First-principles data

We ran ωB97M-V//ωB97X-D3(BJ) on the gas-phase dissociative electron attachment e⁻ + Ni(MeCp) → Ni + MeCp⁻ (remark: not checked against measurements) and found that its 0 K thermochemical threshold energy is 1.19 eV.